First-principles data

Calculations on a single Ti adatom at a B step (with a triangular microfacet) of Pd(111) with r2SCAN+rVV10 (remark: the adatom is metastable, as it's lower once it enters or rearranges the surface; the slab's magnetism may be an artefact) yield an E(step foot) − E(terrace) of -1.066 eV. Calculations on a single Ta adatom at an A step (with a square microfacet) of Re(0001) with r2SCAN+rVV10 yield an E(step foot) − E(terrace) of -1.298 eV. Calculations on a single In adatom at a triangular-microfacet step edge (B step) on the (111) face of Al with r2SCAN+rVV10 yield an E(step foot) − E(terrace) of -0.493 eV. Calculations on a single Hf adatom at a triangular-microfacet step edge (B step) on the (0001) face of Ti with PBEsol (remark: the adatom is metastable, as it's lower once it enters or rearranges the surface) yield an E(step foot) − E(terrace) of -1.011 eV. Calculations on a single Sb adatom at a triangular-microfacet step edge (B step) on the (0001) face of Ru with RPBE yield an E(step foot) − E(terrace) of -0.493 eV. With PBEsol, we obtain for a single Mn adatom at a B step (with a triangular microfacet) of Mg(0001) an E(step foot) − E(terrace) of -0.871 eV. With PBEsol, we obtain for a single Bi adatom at a triangular-microfacet step edge (B step) on the (111) face of Cu an E(step foot) − E(terrace) of -0.687 eV. With r2SCAN+rVV10, we obtain for a single Bi adatom at a close-packed step of fcc Co(100) an E(step foot) − E(terrace) of -0.527 eV. With PBEsol, we obtain for a single Ta adatom at a B step (with a triangular microfacet) of Os(0001) an E(step foot) − E(terrace) of -0.937 eV. Calculations on a single Mn adatom at a close-packed step of Ni(100) with r2SCAN+rVV10 yield an E(step foot) − E(terrace) of -0.391 eV. Calculations on a lone Zr adatom at a step of Mo(110) whose edge runs along a close-packed row with PBEsol yield an E(step foot) − E(terrace) of -1.043 eV. Calculations on a lone In adatom at a step of Ag(100) whose edge runs along a close-packed row with r2SCAN+rVV10 yield an E(step foot) − E(terrace) of -0.313 eV.